{"compound": "Zr3Ni4Sb2As2", "space_group": "Fmm2", "method": "DD-r2SCANH", "calculated largest Eg near the Fermi energy [eV]": 0.791, "calculated gap between the highest occupied and lowest unoccupied levels [eV]": 0.791}
{"compound": "Ru2O5", "space_group": "C2/c", "system": "fluorine incorporated on the oxygen sublattice (F_O) (site 2 of 3), substituted fraction x = 1/20", "method": "GGA-PBEsol", "energy of substitution [eV]": -1.10}
{"compound": "2H delafossite copper aluminum oxide", "system": "tellurium incorporated on the copper sublattice (Te_Cu), substituted fraction x = 1/8", "method": "HSE", "remark": "doubtful: it includes the strain energy of another functional's geometry", "energy of substitution [eV]": 1.16}
{"compound": "SnPbHgO2Cl2", "space_group": "Cm", "method": "r²SCAN", "calculated band gap [eV]": 2.17}
{"compound": "Nb2W3Mo2", "space_group": "R-3m", "system": "neutral antisite tungsten on the niobium sublattice (W_Nb), 28-atom supercell", "method": "r²SCAN", "mean density of states in a window of roughly ±0.4 eV centred on EF [states/eV per atom]": 0.426}
{"compound": "BaOsF6", "space_group": "R-3m", "system": "(11-20) face, 3.8-Å-thick slab", "method": "r²SCAN", "ionization potential [eV]": 5.29}
{"compound": "Ca3Pt2In3", "space_group": "P31m", "method": "GGA-PBEsol", "mean density of states in a window of roughly ±0.4 eV centred on EF [states/eV per atom]": 0.544}
{"compound": "RuCo2Ni", "space_group": "P3m1", "system": "neutral Ru-on-Co antisite (next to 9 Co and 3 Ru), 36-atom cell, from the pure elements", "method": "r²SCAN", "ΔEf [eV]": 0.16}
{"compound": "Mo3Ir", "space_group": "Pm-3n", "system": "Pd substituting for Ir, 1 in 8", "method": "r²SCAN", "mean density of states in a window of roughly ±0.4 eV centred on EF [states/eV per atom]": 1.045}
{"compound": "ordered BeCd0.5Hg0.5Te2", "space_group": "I-4", "system": "neutral tellurium vacancy (V_Te), 40 atoms per supercell, pure elements as reference", "method": "r²SCAN", "ΔEf [eV]": 2.18}
{"compound": "Sc4IrBi2", "space_group": "I4/mcm", "method": "LDA", "mean density of states in a window of roughly ±0.4 eV centred on EF [states/eV per atom]": 0.720}
{"compound": "Cr8Ru", "space_group": "I4/mmm", "system": "neutral chromium vacancy (V_Cr) (8-fold site), 27-atom simulation cell, Ru-rich chemical potentials", "method": "AM05", "remark": "doubtful: it includes the strain energy of another functional's geometry", "ΔEf [eV]": 2.89}